DFT results

We ran rVV10 on a sheet of TaSnS4 (space group P21/m) (2 layers) and found that its calculated band gap is 0.00 eV. When Cu3Li12Se2Br13 (space group No. 8) (widely separated impurity pair) is calculated with CHGNet 0.3.0 (machine-learned potential), the interaction energy of the pair (negative for attraction) is 1.877 eV. When Ga2AgAsSe2 (space group No. 22) is calculated with HSE06, the calculated band gap is 0.85 eV. When Cr_Zn in ZnTi2N MAX phase (1 in every 8 substituted) is calculated with r²SCAN+rVV10, the density of states within about 0.4 eV of the Fermi level is 0.527 states/eV per atom, the spin polarisation near the Fermi level is 4.89 %, the net spin moment of the cell is 3.045 μB and the largest spin moment on one atom is 3.471 μB. We ran PBEsol+DMFT on a (101) slab of Sn2Co2Ca (space group No. 139) (3.9 Å slab) and found that its largest lasting moment of a d shell in the paramagnet is 0.683 μB, its largest instantaneous moment of a d shell is 1.525 μB and its mass enhancement of the quasiparticles is 2.196. We ran HSE06 on a (100) slab of PtCs2H4 (space group No. 136) (15.2 Å slab) and found that its surface energy is 0.17 J/m². When a (11-20) slab of AgBaP (space group No. 194) (4.4 Å slab) is calculated with HSE06, the mean distance to the nearest neighbour is 2.710 Å, the distance between the film's outermost nuclei is 2.221 Å and the shortest distance between two atoms is 2.437 Å. We ran optB88-vdW on neutral In_Sn in Rh6In3B2Sn2 (space group No. 189) (26-atom supercell, referenced to the pure elements) (remark: doubtful: it includes the strain energy of another functional's geometry) and found that its formation energy is 0.31 eV. We ran vdW-DF3-opt2 on the (100) surface of PtTe5 (space group P2/m) (15.3 Å film) and found that its work function is 5.03 eV. We ran BEEF-vdW on Sn2AlAgBa (space group No. 5) and found that its density of states within about 0.4 eV of the Fermi level is 0.335 states/eV per atom. We ran r²SCAN on a (110) slab of AlZnPdTi (space group No. 216) (6.5 Å slab) and found that its surface energy is 1.49 J/m². We ran HSE06+D3(BJ) on neutral V_O (2-fold site) in Sn2MgO3 (space group No. 59) (cell size N_atoms = 24) and found that its calculated widest gap near the Fermi level is 0.522 eV, its calculated gap between filled and empty levels is 0.000 eV, its net spin moment of the cell is 0.000 μB and its largest spin moment on one atom is 0.000 μB. When neutral V_Pt (site 5 of 5) in Cu4Pt5 (space group No. 1) (cell size N_atoms = 36) is calculated with r²SCAN, the density of states within about 0.4 eV of the Fermi level is 0.790 states/eV per atom. We ran PET-OMat-S (machine-learned potential) on CuAlSeTe (space group Cc) and found that its bulk modulus is 56 GPa. When neutral C_i in SnAuZr4C2 (space group No. 187) (32-atom supercell, referenced to the pure elements) is calculated with r²SCAN+SOC, the formation energy is 0.94 eV. When a (001) slab of BeRbF3 (space group No. 19) (12.5 Å slab) is calculated with GGA-PBEsol, the ionization energy is 7.35 eV. We ran r²SCAN+D3(BJ) on a (001) slab of alpha-CV2 (12.5 Å slab) and found that its density of states within about 0.2 eV of the Fermi level is 0.418 states/eV per atom. We ran r²SCAN+D3(BJ) on Br_S (site 4 of 4) in CuTa2S4 (space group No. 156) (1 in every 16 substituted) and found that its lattice constant a is 3.346 Å, its lattice constant c is 12.74 Å, its mean distance from the doped site to its nearest neighbour is 2.287 Å and its change in volume per atom is 0.895 %. We ran HSE06 on ordered GaP0.875As0.125 (space group No. 1) and found that its calculated widest gap near the Fermi level is 2.188 eV and its calculated gap between filled and empty levels is 2.188 eV. We ran HSE06 on a (010) film of Cs2Se (about 10 Å thick, with Rb for the outermost Cs) and found that its electron affinity is 1.00 eV. We ran LDA on neutral V_Hf (next to 2 B and 4 C) in Hf4BC3 (space group No. 221) (32-atom supercell, referenced to the pure elements) (remark: doubtful: it includes the strain energy of another functional's geometry) and found that its formation energy is 9.17 eV. When a (110) slab of IrV2Te6 (space group No. 12) (7.7 Å slab) is calculated with HSEsol, the work function is 5.33 eV. We ran GGA-PBEsol on Bi substituting for Ti (site 6 of 7) in HfTi7C4N4 (space group R3m) (4.76% Bi) and found that its density of states within about 0.4 eV of the Fermi level is 0.287 states/eV per atom. We ran r²SCAN on ZnCo2Y2 (space group No. 71) and found that its lattice constant a is 4.096 Å, its lattice constant b is 5.406 Å, its lattice constant c is 8.155 Å, its density is 6.639 g/cm³, its mean distance to the nearest neighbour is 2.548 Å and its shortest distance between two atoms is 2.226 Å. When Ta2O5 (space group No. 59) is calculated with TASK, the calculated widest gap near the Fermi level is 3.397 eV and the calculated gap between filled and empty levels is 3.397 eV. When Ta2O5 (phase not stated) is measured, the band gap is 4.0 eV (approximate). We ran GGA-PBEsol on Sn5Ga2Ti4Ge (space group No. 8) and found that its density of states within about 0.4 eV of the Fermi level is 0.432 states/eV per atom and its energy of mixing from Ti2GaGe3 and Ti2GaSn3 in the Amm2 structure is 19.98 meV/atom. We ran r²SCAN on neutral V_Br in MoOBr4 (space group No. 79) (30-atom supercell, referenced to the pure elements) (remark: doubtful: it includes the strain energy of another functional's geometry) and found that its formation energy is 1.03 eV. We ran LDA on a (10-10) slab of AlIn2As3 (space group No. 164) (10.2 Å slab) and found that its calculated band gap is 0.00 eV. We ran LDA on Mg_Zn (site 2 of 2) in ZnCa (space group No. 194) (1 in every 16 substituted) (remark: doubtful: it includes the strain energy of another functional's geometry) and found that its substitution energy is 0.75 eV. When Al3Co3Nb2TaLi3 (space group No. 9) is calculated with r²SCAN+rVV10, the formation energy is -0.13 eV per atom. We ran GGA-PBEsol on Hg_Zn (next to 1 Pd and 9 Zn) in Zn11PdLa (space group No. 2) (1 in every 22 substituted) and found that its substitution energy is 0.25 eV. When a (100) slab of orthorhombic NiYO3 perovskite (5.5 Å slab) is calculated with r²SCAN+rVV10, the calculated band gap is 0.43 eV.